Computed values

PBEsol predicts that AuCuSn2 [P-3m1, trigonal] (biaxially strained by +3% in the (10-10) plane) has a DOS within ~0.2 eV of E_F of 0.338 states/eV per atom, an average v_F of 10.92 10⁵ m/s, an elastic strain energy of 12.27 meV atom⁻¹ and a mean in-plane stress σ_∥ (positive = tensile) of 3.378 GPa.